Compound  System  Method  Remark  Net s spin on the atom (in its PAW sphere) [electrons]  Net p spin on the atom (in its PAW sphere) [electrons]
low-density amorphous structure of InGaZnO$_{4}$ at 4.75 grams per cubic centimetre  O atom (neighbours Ga at 1.83 Å (which has 3 O), Ga at 1.91 Å (4 O), In at 2.17 Å (5 O); 3.24 Å from the defect) at an O vacancy (charge +1; the missing O was bonded to 1 In and 1 Ga; nearest metals Ga at 1.9 Å, In at 1.9 Å, In at 3.2 Å, Zn at 3.5 Å and Zn at 3.9 Å)  DFT-r2SCAN  a learned potential made the glass; this form is never the stable one in HSE06  0.005  0.056